| Formula | Case | Functional | Remark | Result |
|---|---|---|---|---|
| amorphous HfO2 with 6.7×10¹⁴ OH/cm² | reaction Hf(NEtMe)4 → HfC12H32N4(H)* (in which the surface's O-H bond parts, with what it took from the surface in brackets; Hf(NEtMe)4 = tetrakis(ethylmethylamido)hafnium) at a full inhibitor layer of ethanol (bound by EtOH + OH* → C2H5O* + H2O; 5.9 per nm²), less one molecule per cell,, lateral cell area: 1.19 nm² | r2SCAN+rVV10 | an unconfirmed saddle; one patch of a glass that a learned potential made | Bader net atomic charge of the reacting O at the saddle point -1.34 e; Bader net atomic charge of the reacting H at the saddle point 0.57 e; Bader net atomic charge of the reacting Hf at the saddle point 2.40 e; Bader net atomic charge of the reacting N at the saddle point -1.23 e |
| amorphous SiO2 with 4.1×10¹⁴ OH/cm² | reaction O-H* + Ru(tmm)(CO)3 → O-Ru(CO)3(tmm·H)* (Ru(tmm)(CO)3 = tricarbonyl(trimethylenemethane)ruthenium) at a full inhibitor layer of octylphosphonic acid (bound by OctPO3H2 + OH* → PC8H18O3* + H2O; 4.1 per nm²), less one molecule per cell,, lateral cell area: 1.45 nm² | r2SCAN+rVV10 | an unconfirmed saddle; one patch of a glass that a learned potential made; the reference layer relaxed to a lower form; the slab has a lower form | Bader net atomic charge of the reacting O at the saddle point -1.50 e; Bader net atomic charge of the reacting H at the saddle point 0.37 e; Bader net atomic charge of the reacting Ru at the saddle point 0.96 e; Bader net atomic charge of the reacting C at the saddle point -0.27 e |
| wurtzite CoO(0001) with 5.7 bridging OH per nm² (a model of cobalt's native oxide) | reaction O-[C6H11]* + Hf(NMe2)4 → O-Hf(NMe2)3* + [C6H11]NMe2* (Hf(NMe2)4 = tetrakis(dimethylamido)hafnium) at a full inhibitor layer of 3-hexyne (bound by hexyne + H* → C6H11*; 2.8 per nm²), less one molecule per cell,, 1.40 nm² cell | r2SCAN+rVV10 | an unconfirmed saddle | Bader net atomic charge of the reacting O at the saddle point -1.17 e; Bader net atomic charge of the reacting C at the saddle point 0.40 e; Bader net atomic charge of the reacting Hf at the saddle point 2.47 e; Bader net atomic charge of the reacting N at the saddle point -1.08 e |